Computed values

| crystal | symmetry | system | measured | theory | remark | result |
|---|---|---|---|---|---|---|
| IrTeSe | Pnma, #62 | temperature: 300 | - | r2SCAN meta-GGA | - | r2SCAN-BTE phonon thermal conductivity at room temperature, maximised over all directions 25.92 W/(m K); lattice contribution to the thermal conductivity at room temperature (directional average, single isotope per element, r2SCAN + BTE) 15.39 W/(m K); r2SCAN BTE 4ph share of heat-carrying phonon scattering at room temperature 2.8 %; phonon MFP at 50% of cumulative κL at room temperature from the Boltzmann transport equation with r2SCAN 94.8 nm; lattice thermal conductivity along the a axis at room temperature from the Boltzmann transport equation with r2SCAN 7.93 W/(m K); lattice thermal conductivity along the b axis at room temperature (BTE, r2SCAN) 25.92 W/(m K) |
| Be2Ge5N8 | P21/m | - | - | r2SCAN meta-GGA | - | E_f -0.42 eV per atom |
| LiScTiB₆ | P6mm, #183 | - | - | r2SCAN meta-GGA | - | ρ_calc 3.29 g/cm³; energy above the lowest-energy combination of other phases 104 meV per atom; atomization energy per atom 5.93 eV per atom; DOS at EF 0.28 per eV per atom |
| Ca₂MgTe₃ | P-3m1, #164 | (01-12) surface plane | - | r2SCAN+rVV10 | - | VBM depth below vacuum 4.92 eV |
| Mg₂Zn₇V₆O₂₄ | I-4, #82 | temperature: 300 | - | Boltzmann equation in PET-MAD, on a structure that the potential relaxed and DFT didn't | - | average lattice thermal conductivity at room temperature from the Boltzmann transport equation with a machine-learned potential 1.56 W/(m K); κL along the highest-κL direction (BTE, MLIP, 300 K) 1.77 W/(m K); phonon thermal conductivity κph in the direction where it is lowest, from the Boltzmann equation with an ML potential at room temperature 1.16 W/(m K); κL anisotropy (max/min) at room temperature from the phonon BTE with an ML potential 1.53; average lattice thermal conductivity without isotope scattering at room temperature from the Boltzmann transport equation with a machine-learned interatomic potential 1.57 W/(m K); average phonon linewidth-to-frequency ratio at room temperature from the Boltzmann transport equation with a machine-learned interatomic potential 4.62 % |
| Mn₂HF₃ | C2/m, #12 | - | - | r2SCAN+U | - | modulus of rigidity (G) 27 GPa; elastic modulus (E) 73 GPa |
| SrCa₆Pd₃O₁₂ | P2/c, #13 | (11-1) surface plane | - | r2SCAN meta-GGA | - | VBM depth below vacuum 3.84 eV |
| MgZn₂O₃ | P3m1, #156 | (10-10) surface plane | - | r2SCAN meta-GGA | - | surface formation energy 1.25 J/m2 |
| CaTa3ON5 | P1 | (101) surface | - | r2SCAN meta-GGA | - | surface formation energy 1.54 J/m2 |
| CuPo | P-3m1 | - | - | r2SCAN meta-GGA | - | V/N 26.4 Å³ per atom |
| SiO2 | Ia-3d | - | SiO2 (amorphous): electronic permittivity 2.1 | DFT (PBEsol) | - | electronic dielectric constant 2.29; min. optical phonon freq. (Γ point) 65 cm-1; highest zone-centre phonon wavenumber with the longitudinal-optical (LO) correction 1216 cm-1; Reststrahlen band width (Re ε < 0) within 770–1250 cm⁻¹ 154 cm-1 |
| Ta₅Nb₄Ni₂₈ | C2/m, #12 | (20-3) surface plane, without spin polarization | - | r2SCAN meta-GGA | - | surface formation energy 2.72 J/m2 |
| phosphorus oxynitride (PON) | P4₁, #76 | - | - | r2SCAN meta-GGA | - | modulus of rigidity (G) 68 GPa; elastic modulus (E) 135 GPa |
| HfMn₆GaSn₅ | P-6m2, #187 | - | - | r2SCAN meta-GGA | - | ρ_calc 8.32 g/cm³; energy above the lowest-energy combination of other phases 24 meV per atom; atomization energy per atom 3.57 eV per atom; DOS at EF 0.59 per eV per atom |
| BiScSe₂ | R-3m, #166 | - | - | r2SCAN+rVV10 | - | bulk elastic modulus 58 GPa |
| PbSn₇O₁₆ | Cmmm, #65 | - | - | r2SCAN+rVV10 | - | modulus of rigidity (G) 91 GPa; elastic modulus (E) 237 GPa |
| Lu3TaO7 | C2221 | - | - | HSE06 hybrid DFT | - | calculated band gap 5.05 eV |
| Cu14CoGa5S20 | I-4 | - | - | r2SCAN meta-GGA | - | calculated band gap 0.00 eV |
| CaAu | Cmcm | - | - | r2SCAN meta-GGA | - | ρ_calc 7.83 g/cm³; energy above the lowest-energy combination of other phases -43 meV per atom; atomization energy per atom 3.60 eV per atom; DOS at EF 0.64 per eV per atom |
| MnAg₃ | P4/nmm, #129 | (112) surface plane | - | r2SCAN meta-GGA | - | surface formation energy 1.18 J/m2 |
| CoRu₂B | Pnma, #62 | (110) surface plane | - | r2SCAN meta-GGA | - | vacuum work function 4.94 eV |
| Mn₄Al₃Si₅ | P4mm, #99 | double counting: fixed, bands: r2scan, kelvin: 600 | - | r2SCAN+DMFT at 600 K with a fixed double counting | with mostly assumed scattering | κe(600 K) from paramagnetic DMFT 3.9 W/(m K) |
| InAsS | Pnma | - | - | HSE06 hybrid DFT | - | calculated direct band gap 1.73 eV |
| Y₂CS | P6₃/mmc, #194 | wavelength: 850, thickness: 600, diameter: 5, bias: 1.2, gap: HSE06, bands: hse06 | - | a photodiode's simulation (drift-diffusion, with HSE06's gap and carriers and r2SCAN's spectrum) | - | photodiode 3 dB bandwidth 36.80 GHz; QE at 850 nm 100 %; bandwidth-efficiency product 36.77 GHz; J_sat 14746.5 A/cm² |